Computed values

NaSrTa2O6 [Cmmm], neutral O_{i}, 30-atom cell, from the pure elements
functional: DFT-r2SCAN
E_f: -1.12 eV

SnSi6C [P3m1], neutral C-on-Si antisite (site 2 of 6), 32-atom cell, from the pure elements
functional: LAK
remark: doubtful: it includes the strain energy of another functional's geometry
E_f: 1.32 eV

MgSc14Hf [P4/mmm], neutral Va_{Sc} (site 4 of 5), 32-atom cell, from the pure elements
functional: MACE-MPA-0 (machine-learned potential)
E_f: 1.78 eV

Ti9VSi6 [P312], neutral Va_{Ti} (site 1 of 4), 32-atom cell, from the pure elements
functional: DFT-HSE06
remark: doubtful: it includes the strain energy of another functional's geometry
E_f: 2.89 eV

HfRhGe [P31m], neutral Va_{Ge} (next to 3 Hf and 6 Rh), 27-atom cell, from the pure elements
functional: DFT-PBEsol
E_f: 1.84 eV

BaOsBiO6 [P312], neutral O vacancy, 27-atom cell, from the pure elements
functional: SevenNet-0 (machine-learned potential)
E_f: 1.40 eV

Zn6S3Se2Te [P3m1], neutral Va_{Zn} (site 6 of 6), 36-atom cell, from the pure elements
functional: vdW-DF3-opt1
remark: doubtful: it includes the strain energy of another functional's geometry
E_f: 3.26 eV

SnSiGe2 [Pmc21], neutral Ge-on-Si antisite, 32-atom cell, from the pure elements
functional: SevenNet-0 (machine-learned potential)
E_f: 0.01 eV